DFT results

Formula; Space group; Theory; Density ρ [g/cm^3]; Energy above the convex hull of competing phases [meV/atom]; Atomisation energy per atom [eV atom⁻¹]
As2TeSe2; C2/m; r²SCAN+rVV10; 5.55; 2; 2.90